Calculated properties

SrV2PdSe8 (P-3) by vdW-DF-cx (remark: doubtful: the gap is so narrow that the bands may be inverted) → hole effective mass mh* harmonically averaged over directions 0.865 m0
Cu3 Nb1 Se3 Te1 (R3m, rhombohedral) by r²SCAN → hole effective mass mh* harmonically averaged over directions 0.542 m0
Cs1 Ga1 Se2 (C2/c, monoclinic) by SCAN+rVV10 → hole effective mass mh* harmonically averaged over directions 1.294 m0
Br4 Cs5 H1 (I4/m, tetragonal) by AM05 (remark: doubtful) → hole effective mass mh* harmonically averaged over directions 3.440 m0
Al1 Ga1 In2 Te4 (Cm, monoclinic) by GAM (remark: doubtful: it relaxed to a cell whose proportions differ from the given one's by over 8%) → hole effective mass mh* harmonically averaged over directions 0.781 m0, Hill shear modulus 4.63 GPa, Young's modulus E in the Hill approximation 11.97 GPa, highest Γ-point phonon frequency of the simulation cell 295.3 1/cm, formation energy referenced to the Cm phases of InAlTe2 and InGaTe2 1.729 meV/atom, Hill-averaged Poisson ratio 0.292
ordered Rb0.75Na0.25I (Cmmm, orthorhombic) by GGA-PBEsol → hole effective mass mh* harmonically averaged over directions 0.975 m0, Hill shear modulus 5.78 GPa, Young's modulus E in the Hill approximation 14.97 GPa, Hill-averaged Poisson ratio 0.294, isotropic aggregate VP 2.327 km/s
Ca3 O4 Zn1 (Cmmm, orthorhombic) by r²SCAN (remark: doubtful) → hole effective mass mh* harmonically averaged over directions 1.221 m0
Mg2 Pb1 Se1 Sn1 Te3 (Pm, monoclinic) by r²SCAN → hole effective mass mh* harmonically averaged over directions 0.587 m0
RbLiCdO2 (P3m1) by r²SCAN+D4 → hole effective mass mh* harmonically averaged over directions 1.054 m0
Au3 H3 La3 P2 Sb1 (R3, rhombohedral) by r²SCAN → hole effective mass mh* harmonically averaged over directions 0.248 m0
Cl6 Cs1 In2 K1 (R3, rhombohedral) by GGA-PBEsol → hole effective mass mh* harmonically averaged over directions 1.042 m0, Hill shear modulus 5.36 GPa, Young's modulus E in the Hill approximation 14.69 GPa, single-crystal elastic constant C11 29.93 GPa, single-crystal elastic constant C12 17.50 GPa, single-crystal elastic constant C13 14.43 GPa
Ca1 Cl2 Hg1 (R-3m, rhombohedral) by DFT-LDA (remark: doubtful: it relaxed to a cell whose proportions differ from the given one's by over 8%) → hole effective mass mh* harmonically averaged over directions 1.437 m0, Hill shear modulus 7.59 GPa, Young's modulus E in the Hill approximation 19.89 GPa, single-crystal elastic constant C11 35.16 GPa, single-crystal elastic constant C12 10.18 GPa